interstitial In near the interface of amorphous Al2O3 on amorphous InGa3Zn2O8 (4.9 Å into the amorphous Al2O3 from interface 2, bonded to 5 O at charge +3, bonded to 2 O at charge +1) was studied in TASK (remark: one site in one model; shallow levels aren't counted; includes a wider rearrangement of the stack; the defect moves or rebonds away from this site), where its stable charge with the Fermi level at the VBM of amorphous InGa3Zn2O8 equals 3 e and its stable charge with the Fermi level at the CBM of amorphous InGa3Zn2O8 equals 1 e.